DFT results

| formula | system | theory | remark | mean initial-state O 1s binding-energy shift (relative to the same atoms without the defect) [eV] |
|---|---|---|---|---|
| amorphous InGaZnO4 | 12 O atoms (those within 4 Å of the defect) at an O vacancy holding one H (charge +1; as H on metal; the missing O was bonded to 1 In and 3 Zn; nearest metals Zn at 1.8 Å, Zn at 2.0 Å, In at 2.2 Å, Zn at 2.6 Å and Ga at 3.3 Å) | r2SCAN | not checked against measurements; a learned potential made the glass; without the cell's charged background, about 0.2 eV higher per unit of positive charge | 0.21 |